First-principles data

HgCuPb2O4 (space group P4/mmm) | MACE-MPA-0 (machine-learned potential) (remark: without LO-TO splitting) | highest Γ-point phonon frequency: 555 cm-1
Ga2Zr3 (space group P4/mbm), -1.5% biaxial strain in the (001) plane | DFT (PBEsol) | density of states within about 0.2 eV of the Fermi energy: 1.133 states/eV per atom | half-trace of the in-plane stress tensor (compression negative): -3.188 GPa